Calculated properties

According to optB88-vdW//rev-vdW-DF2, SiHI3* on Si-terminated NiSi2(111) (remark: the same calculation in rev-vdW-DF2 missed its lab check on binding energies) has a harmonic Gibbs free energy of adsorption at 10 Pa and 200 °C of 0.53 eV, a harmonic Gibbs free energy of adsorption at 10 Pa and 300 °C of 0.79 eV and a harmonic Gibbs free energy of adsorption at 10 Pa and 400 °C of 1.06 eV.